Calculated properties

With r2SCAN, we obtain for copper(II) carbodiimide (R-3m) a lattice constant a of 3.163 Å, a unit-cell parameter c of 13.96 Å, a D_calc of 4.265 g/cm³, an avg. NN distance rNN of 1.457 Å, a shortest N–neighbor distance in the first coordination shell of 1.233 Å and a largest N–ligand distance in the first coordination shell of 1.233 Å.
With r2SCAN, we obtain for OsMnBaO6 (P312) ((0001) biaxial strain, ε = -1.5%) a lattice constant a of 5.030 Å, a unit-cell parameter c of 5.841 Å, a D_calc of 6.208 g/cm³, an avg. NN distance rNN of 1.977 Å, a shortest Os–neighbor distance in the first coordination shell of 1.923 Å and a largest Os–ligand distance in the first coordination shell of 1.923 Å.
When unstrained Al2Se3 (α) is measured, the density is 3.91 g/cm³. With r2SCAN, we obtain for aluminium selenide (Pna21) (-0.8% axial strain in the [100] direction) a lattice constant a of 6.512 Å, a lattice parameter b of 11.05 Å, a unit-cell parameter c of 12.19 Å, a D_calc of 4.408 g/cm³, an avg. NN distance rNN of 2.409 Å and a shortest Se–neighbor distance in the first coordination shell of 2.351 Å.
As measured, unstrained WO3 (rhombic, Pbcn) has a density of 7.16 g/cm³. Calculations on beta-tungstic oxide (Pbcn) ((001) biaxial strain, ε = -2%) with HSE06 yield a lattice constant a of 7.399 Å, a lattice parameter b of 7.573 Å, a unit-cell parameter c of 7.765 Å, a D_calc of 7.078 g/cm³, an avg. NN distance rNN of 1.780 Å and a shortest W–neighbor distance in the first coordination shell of 1.750 Å.